Computed values

- Li (space group Im-3m), -1.5% biaxial strain in the (001) plane: PBEsol resistivity times mean free path, ρλ (in the basal plane) 9.388 10⁻¹⁶ Ω m², resistivity times mean free path, ρλ (along c) 9.424 10⁻¹⁶ Ω m², energy relative to the unstrained cell -0.139 meV/atom, mean in-plane stress, positive in tension -0.075 GPa
- Os (osmium) (space group P63/mmc, #194), pressure: 1.5 GPa: PBE resistivity times mean free path, ρλ (in the basal plane) 6.465 10⁻¹⁶ Ω m², resistivity times mean free path, ρλ (along c) 4.372 10⁻¹⁶ Ω m²
- RhCuAl2 (space group P4/mmm): r2SCAN resistivity times mean free path, ρλ (in the basal plane) 15.58 10⁻¹⁶ Ω m², resistivity times mean free path, ρλ (along c) 7.654 10⁻¹⁶ Ω m²
- AlCuCoTi (space group P4mm, #99): r2SCAN resistivity times mean free path, ρλ (in the basal plane) 10.31 10⁻¹⁶ Ω m², resistivity times mean free path, ρλ (along c) 17.10 10⁻¹⁶ Ω m²
- AlCu (space group R-3m): PBEsol resistivity times mean free path, ρλ (in the basal plane) 6.655 10⁻¹⁶ Ω m², resistivity times mean free path, ρλ (along c) 9.915 10⁻¹⁶ Ω m²
- hcp Ag (space group P63/mmc), at 1.5 GPa: LDA resistivity times mean free path, ρλ (in the basal plane) 7.694 10⁻¹⁶ Ω m², resistivity times mean free path, ρλ (along c) 8.405 10⁻¹⁶ Ω m²
- hexagonal molybdenum phosphide: AM05 resistivity times mean free path, ρλ (in the basal plane) 12.25 10⁻¹⁶ Ω m², resistivity times mean free path, ρλ (along c) 8.821 10⁻¹⁶ Ω m²
- beta-Sn (space group I41/amd): r2SCAN resistivity times mean free path, ρλ (in the basal plane) 8.233 10⁻¹⁶ Ω m², resistivity times mean free path, ρλ (along c) 9.486 10⁻¹⁶ Ω m²
- rock salt niobium(IV) carbide (space group Fm-3m, #225), biaxially strained by +3% in the (001) plane: r2SCAN resistivity times mean free path, ρλ (in the basal plane) 7.481 10⁻¹⁶ Ω m², resistivity times mean free path, ρλ (along c) 7.078 10⁻¹⁶ Ω m², energy relative to the unstrained cell 43.19 meV/atom, mean in-plane stress, positive in tension 19.02 GPa
- hexagonal niobium diboride: PBE resistivity times mean free path, ρλ (in the basal plane) 6.201 10⁻¹⁶ Ω m², resistivity times mean free path, ρλ (along c) 6.028 10⁻¹⁶ Ω m²
- Cu (space group Fm-3m), +3% uniaxial strain along [111], other dimensions held: LDA (VWN) resistivity times mean free path, ρλ (in the basal plane) 6.637 10⁻¹⁶ Ω m², resistivity times mean free path, ρλ (along c) 6.703 10⁻¹⁶ Ω m²
- AlB2-type YB2 (space group P6/mmm): PBEsol resistivity times mean free path, ρλ (in the basal plane) 10.07 10⁻¹⁶ Ω m², resistivity times mean free path, ρλ (along c) 14.27 10⁻¹⁶ Ω m²
- δ-hafnium mononitride, +1% [001] uniaxial strain: PBEsol resistivity times mean free path, ρλ (in the basal plane) 6.434 10⁻¹⁶ Ω m², resistivity times mean free path, ρλ (along c) 6.581 10⁻¹⁶ Ω m², energy relative to the unstrained cell 1.998 meV/atom, uniaxial stress, positive in tension 5.560 GPa
- In (space group I4/mmm): r2SCAN resistivity times mean free path, ρλ (in the basal plane) 6.802 10⁻¹⁶ Ω m², resistivity times mean free path, ρλ (along c) 7.761 10⁻¹⁶ Ω m²
- Sn2CuNi (space group P-3m1, #164), same cell size and shape as AuCuSn2: PBEsol resistivity times mean free path, ρλ (in the basal plane) 9.195 10⁻¹⁶ Ω m², resistivity times mean free path, ρλ (along c) 13.81 10⁻¹⁶ Ω m²
- Cu3Au-type InPt3, biaxially strained by -1% in the (001) plane: r2SCAN resistivity times mean free path, ρλ (in the basal plane) 9.249 10⁻¹⁶ Ω m², resistivity times mean free path, ρλ (along c) 10.04 10⁻¹⁶ Ω m², energy relative to the unstrained cell 2.740 meV/atom, mean in-plane stress, positive in tension -2.725 GPa
- γ-ZrH (space group P42/mmc): PBE resistivity times mean free path, ρλ (in the basal plane) 17.95 10⁻¹⁶ Ω m², resistivity times mean free path, ρλ (along c) 8.202 10⁻¹⁶ Ω m²
- Cu2La (space group P6/mmm, #191), pressure: 10 GPa: PBEsol resistivity times mean free path, ρλ (in the basal plane) 9.221 10⁻¹⁶ Ω m², resistivity times mean free path, ρλ (along c) 12.82 10⁻¹⁶ Ω m²
- Ge2O (space group P-3m1): PBEsol resistivity times mean free path, ρλ (in the basal plane) 6.755 10⁻¹⁶ Ω m², resistivity times mean free path, ρλ (along c) 9.309 10⁻¹⁶ Ω m²
- L12 Rh3Hf, biaxially strained by -3.6% in the (001) plane, cell otherwise fixed: r2SCAN resistivity times mean free path, ρλ (in the basal plane) 6.876 10⁻¹⁶ Ω m², resistivity times mean free path, ρλ (along c) 7.337 10⁻¹⁶ Ω m², energy relative to the unstrained cell 72.90 meV/atom, mean in-plane stress, positive in tension -23.75 GPa
- NiAgIr2 (space group P4/mmm), on the lattice of NiAgCu2: r2SCAN resistivity times mean free path, ρλ (in the basal plane) 4.599 10⁻¹⁶ Ω m², resistivity times mean free path, ρλ (along c) 5.218 10⁻¹⁶ Ω m²
- hcp cadmium metal (space group P63/mmc, #194): PBEsol resistivity times mean free path, ρλ (in the basal plane) 12.60 10⁻¹⁶ Ω m², resistivity times mean free path, ρλ (along c) 10.64 10⁻¹⁶ Ω m²
- AlAg (space group R-3m): PBEsol resistivity times mean free path, ρλ (in the basal plane) 7.421 10⁻¹⁶ Ω m², resistivity times mean free path, ρλ (along c) 11.79 10⁻¹⁶ Ω m²
- delta-TiH2 (space group Fm-3m), -4.5% biaxial strain in the (001) plane: PBE resistivity times mean free path, ρλ (in the basal plane) 16.16 10⁻¹⁶ Ω m², resistivity times mean free path, ρλ (along c) 22.57 10⁻¹⁶ Ω m², energy relative to the unstrained cell 4.024 meV/atom, mean in-plane stress, positive in tension -5.060 GPa
- Au (space group Fm-3m), -2% biaxial strain in the (001) plane: LDA resistivity times mean free path, ρλ (in the basal plane) 8.402 10⁻¹⁶ Ω m², resistivity times mean free path, ρλ (along c) 8.178 10⁻¹⁶ Ω m²
- Ag2Pt (space group P-3m1, #164): optB88-vdW resistivity times mean free path, ρλ (in the basal plane) 7.994 10⁻¹⁶ Ω m², resistivity times mean free path, ρλ (along c) 15.50 10⁻¹⁶ Ω m²
- hcp Ca (space group P63/mmc), started as hcp: LDA resistivity times mean free path, ρλ (in the basal plane) 31.69 10⁻¹⁶ Ω m², resistivity times mean free path, ρλ (along c) 13.96 10⁻¹⁶ Ω m², energy relative to the fcc structure 9.12 meV/atom
- Ba2N (dibarium nitride) (space group R-3m, #166), biaxially strained by -1.2% in the (0001) plane: PBEsol resistivity times mean free path, ρλ (in the basal plane) 19.93 10⁻¹⁶ Ω m², resistivity times mean free path, ρλ (along c) 92.62 10⁻¹⁶ Ω m², energy relative to the unstrained cell 1.695 meV/atom, mean in-plane stress, positive in tension -0.758 GPa
- NbTa2C3 (space group P-3m1), on the lattice of HfTa2C3: r2SCAN (remark: doubtful) resistivity times mean free path, ρλ (in the basal plane) 7.545 10⁻¹⁶ Ω m²
- fluorite-type PtSn2 (space group Fm-3m), -3% uniaxial strain along [111]: PBEsol resistivity times mean free path, ρλ (in the basal plane) 13.17 10⁻¹⁶ Ω m², resistivity times mean free path, ρλ (along c) 14.61 10⁻¹⁶ Ω m², energy relative to the unstrained cell 6.124 meV/atom, uniaxial stress, positive in tension -2.826 GPa
- AlCuRu (space group I4mm, #107): r2SCAN resistivity times mean free path, ρλ (in the basal plane) 6.389 10⁻¹⁶ Ω m², resistivity times mean free path, ρλ (along c) 12.70 10⁻¹⁶ Ω m²
- AlRhRuTa (space group P4mm, #99): r2SCAN resistivity times mean free path, ρλ (in the basal plane) 11.60 10⁻¹⁶ Ω m², resistivity times mean free path, ρλ (along c) 9.030 10⁻¹⁶ Ω m²